Calculated properties

Compound; Symmetry; System; Theory; Remark; Result
Mg10TlAs; Amm2; on the lattice of Mg10AlAs; r2SCAN+rVV10; -; mean density of states in a window of roughly ±0.4 eV centred on EF 0.356 states/eV per atom
orthorhombic tantalum tungsten nitride TaWN2; #25; biaxial ε∥ = +1.5%, (001) plane; r²SCAN; -; "mean density of states in a window of roughly ±0.4 eV centred on EF 0.390 states/eV per atom; strain energy per atom 12.00 meV per atom; mean in-plane normal stress in the tension-positive convention 11.91 GPa"
Pb11Bi; Pmm2; -; optB88-vdW; doubtful; mean density of states in a window of roughly ±0.4 eV centred on EF 0.522 states/eV per atom
orthorhombic zirconium tantalum molybdenum silicide Zr3Ta3Mo2Si4; #38; strained +1.2% in shear between [100] and [001]; GGA-PBE; -; mean density of states in a window of roughly ±0.4 eV centred on EF 0.650 states/eV per atom